First-principles data

PBE0 predicts that monoclinic K2Se5 (space group C2/m, No. 12) has a calculated band gap of 2.21 eV.
HSE12s predicts that rhombohedral Ti3PtS8 (space group R-3m, No. 166) (at 4.5 GPa) has a calculated band gap of 0.58 eV.
HSE06 hybrid DFT gives rhombohedral MoWRu6Ge8 (space group R3, No. 146) a calculated band gap of 0.00 eV.
HISS gives GdAg2In (space group Fm-3m) (+2.25% shear strain between [110] and [001]) a calculated band gap of 0.00 eV.